Simulation summary

| Formula | Case | Theory | Remark | Harm. freq. [1/cm] |
|---|---|---|---|---|
| (101) surface of α-cristobalite SiO2 with 4.9 Q³ silanols/nm² | band of the symmetric Hf-Cl stretch of Cl bonded to Hf (one mode per cell) at the reacting site after the step Zn-O-H* + HfCl4 → Zn-O-HfCl3* + HCl (earlier: ZnMe2 binds at O-H and loses Me as CH4, then H2O replaces the grafted group's Me with OH, releasing CH4), simulation cell of 1.6 nm² | rev-vdW-DF2 | such values missed their lab check in r2SCAN+rVV10; the product may have lower forms; less sure, as it couples to atoms that were held | 357 |